Computed values

With LDA, we obtain for a (110)-oriented surface of ScIrCoGa (#216) (10.7 Å film) a magnetic moment of 0.02 μB per atom.
Calculations on a (100)-oriented surface of Co₃Al₂B₂ (#65) (5.8 Å film) with PBEsol (remark: doubtful: the cells may differ in a second way, such as a distortion that only some of them made, so their differences needn't come from the stated change) yield a magnetic moment of 0.11 μB per atom.
Calculations on a (112̄0)-oriented surface of InCrO₂ (#166) (4.5 Å film) with r²SCAN yield a magnetic moment of 0.72 μB per atom.
With BEEF-vdW, we obtain for Cs₂RhF₄Cl₂ (#139) a magnetic moment of 0.11 μB per atom.
Calculations on a (101̄0)-oriented surface of FeIrGa (#189) (4.1 Å film) with optPBE-vdW yield a magnetic moment of 1.05 μB per atom.
With LDA, we obtain for a (110)-oriented surface of CoPt₃ (#123) (5.8 Å film) a magnetic moment of 0.71 μB per atom.
Calculations on a (101̄1)-oriented surface of Rh₂Ni₃ (#166) (6.7 Å film) with r²SCAN yield a magnetic moment of 0.86 μB per atom.
Calculations on a (112̄0)-oriented film of TiCoAl₂ (about 8 Å thick (on the ordered crystal's own axes), with Cu for the outermost Al) with PBEsol yield a magnetic moment of 0.39 μB per atom.
Calculations on the (100) surface of Na3VBr6 (C2) (6.7 Å film) with PBEsol yield a magnetic moment of 0.20 μB per atom.
With PBEsol, we obtain for CsScMnBr₆ (#149) a magnetic moment of 0.56 μB per atom.
With LDA, we obtain for a (010)-oriented surface of U₂CrN₃ (#71) (7.4 Å film) a magnetic moment of 0.47 μB per atom.
Calculations on a (110)-oriented surface of Sc₂CoGa (#225) (9.0 Å film) with LDA (remark: not the ground state) yield a magnetic moment of 0.00 μB per atom.
Calculations on a (112̄0)-oriented surface of RuCo₃ (#187) (5.1 Å film) with HISS yield a magnetic moment of 1.93 μB per atom.
With PBEsol, we obtain for a (112̄0)-oriented surface of Pu₂O₂S (plutonium(III) oxysulfide) (#164) (7.6 Å film) a magnetic moment of 2.00 μB per atom.
Calculations on Co₃Cu₄ (#44) with PBEsol yield a magnetic moment of 0.66 μB per atom.
Calculations on Mn₂Zr₃S₈ (#12) with r²SCAN yield a magnetic moment of 0.77 μB per atom.
With HSE06, we obtain for a (110) film of PdNi4 (about 8 Å thick ({210} on the underlying cubic axes), with Fe for the outermost Ni) a magnetic moment of 1.29 μB per atom.
With r²SCAN, we obtain for Mo2Mn3Fe (R-3m) (remark: doubtful) a magnetic moment of 0.08 μB per atom.
With LDA, we obtain for Ga₂V₂O₇ (#12) a magnetic moment of 0.18 μB per atom.
With r²SCAN, we obtain for a (100)-oriented surface of LaNi₉In₂ (#127) (12.3 Å film) a magnetic moment of 0.32 μB per atom.
Calculations on a (100)-oriented surface of BaMnAs₂O₈ (#12) (8.1 Å film) with r²SCAN (remark: not the ground state) yield a magnetic moment of 0.08 μB per atom.
Calculations on VOBr2 (Immm) with HSE06+D3(BJ) yield a magnetic moment of 0.25 μB per atom.
Calculations on a (100)-oriented film of YMnPdSi₂ (about 8 Å thick, with Fe for the outermost Mn) with HSE06 yield a magnetic moment of 0.72 μB per atom.
With PBEsol, we obtain for RuFeIr₄ (#47) a magnetic moment of 0.31 μB per atom.